When Gd2Ni2Cl (space group P63/mmc) (temperature: 300) is calculated with Boltzmann equation in r2SCAN+rVV10, the r2SCAN BTE mode-averaged phonon linewidth normalized by frequency at 300 K is 3.82 % and the fraction of the phonon thermal conductivity carried by interband tunneling at 300 K (r2SCAN BTE) is 5.87 %.

When Tl2GeSe3 (space group P-1) is calculated with Boltzmann equation in r2SCAN+rVV10, the r2SCAN BTE mode-averaged phonon linewidth normalized by frequency at 300 K is 11.40 %.

When rubidium oxalate (Rb2C2O4) (space group Pbam) is calculated with Boltzmann equation in r2SCAN, the r2SCAN BTE mode-averaged phonon linewidth normalized by frequency at 300 K is 19.51 %.

We ran Boltzmann equation in r2SCAN on Sc3AuO (space group Imma) (temperature: 300) and found that its r2SCAN BTE mode-averaged phonon linewidth normalized by frequency at 300 K is 1.46 % and its fraction of the phonon thermal conductivity carried by interband tunneling at 300 K (r2SCAN BTE) is 4.23 %.

We ran Boltzmann equation in r2SCAN on WMo2O6 (space group P21/c) (temperature: 300) and found that its r2SCAN BTE mode-averaged phonon linewidth normalized by frequency at 300 K is 0.60 % and its fraction of the phonon thermal conductivity carried by interband tunneling at 300 K (r2SCAN BTE) is 1.89 %.

We ran Boltzmann equation in r2SCAN on LiPmTe2 (space group R-3m) and found that its r2SCAN BTE mode-averaged phonon linewidth normalized by frequency at 300 K is 28.32 %.

When Sn3Te4 (space group R-3m) is calculated with Boltzmann equation in r2SCAN+rVV10, the r2SCAN BTE mode-averaged phonon linewidth normalized by frequency at 300 K is 1.95 %.

When Mn4RhS8 (space group R3m) (temperature: 300) is calculated with Boltzmann equation in r2SCAN, the r2SCAN BTE mode-averaged phonon linewidth normalized by frequency at 300 K is 1.39 % and the fraction of the phonon thermal conductivity carried by interband tunneling at 300 K (r2SCAN BTE) is 3.55 %.

When CaAg2S2 (space group P-3m1) is calculated with Boltzmann equation in r2SCAN+rVV10, the r2SCAN BTE mode-averaged phonon linewidth normalized by frequency at 300 K is 12.21 %.

When In2Te (space group P-3m1) is calculated with Boltzmann equation in r2SCAN+rVV10, the r2SCAN BTE mode-averaged phonon linewidth normalized by frequency at 300 K is 6.50 %.

When sodium fluorotitanate (Na2TiF6) (space group P321) is calculated with Boltzmann equation in r2SCAN, the r2SCAN BTE mode-averaged phonon linewidth normalized by frequency at 300 K is 8.06 %.

We ran Boltzmann equation in r2SCAN on hexagonal lanthanum(III) hydroxide (space group P63/m) and found that its r2SCAN BTE mode-averaged phonon linewidth normalized by frequency at 300 K is 95.30 %.

We ran Boltzmann equation in r2SCAN+rVV10 on monoclinic CoSb2 (space group P21/c) (temperature: 300) and found that its r2SCAN BTE mode-averaged phonon linewidth normalized by frequency at 300 K is 0.48 % and its fraction of the phonon thermal conductivity carried by interband tunneling at 300 K (r2SCAN BTE) is 0.88 %.

When Rb4TeO5 (space group I4) is calculated with Boltzmann equation in r2SCAN, the r2SCAN BTE mode-averaged phonon linewidth normalized by frequency at 300 K is 45.99 %.

We ran Boltzmann equation in r2SCAN on LiSbTeO6 (space group P-31c) and found that its r2SCAN BTE mode-averaged phonon linewidth normalized by frequency at 300 K is 11.60 %.

We ran Boltzmann equation in r2SCAN+rVV10 on Sc2SiS (space group I41/amd) (temperature: 300, grain: 20) and found that its r2SCAN BTE mode-averaged phonon linewidth normalized by frequency at 300 K is 0.49 % and its fraction of the phonon thermal conductivity carried by interband tunneling at 300 K (r2SCAN BTE) is 1.31 %.